Calculated properties

formula & symmetry & functional & resistivity at 300 K [μΩ cm] & experimental value \\
\hline
hexagonal Sc2BiSe & P6_3/mmc & r2SCAN & 51 & - \\
γ-Nb4N3 & I4/mmm & r2SCAN & 36 & NbN0.75 (alloy): resistivity = 109 μΩ cm (300 K) \\
rhombohedral In3GeO6 & R-3 & r2SCAN & 22 & - \\
ScMg4Hf3Ir8 & Pm-3m & r2SCAN & 5 & - \\
hexagonal KMgB4 & P6/mmm & r2SCAN & 16 & - \\
ScIrAl & Cmcm & r2SCAN & 30 & - \\
Ti2V3C5 & R-3m & r2SCAN & 68 & - \\
PtIrO2 & R-3m & r2SCAN & 11 & - \\
tetragonal CaAg6 & I4/mmm & r2SCAN & 6 & - \\
Sc2Mg3N & P-3m1 & r2SCAN & 25 & - \\
tetragonal ScCuAl4 & P4/mmm & r2SCAN & 10 & - \\
TbNiC2 & Amm2 & r2SCAN & 67 & - \\
trigonal TiV2C3 & P-3m1 & r2SCAN & 49 & - \\
Ti6Si2C & P-62m & r2SCAN & 19 & - \\
DyNiCuSi2 & P4/nmm & r2SCAN & 15 & - \\
trigonal Li2Rh3As & P-3m1 & r2SCAN & 8 & - \\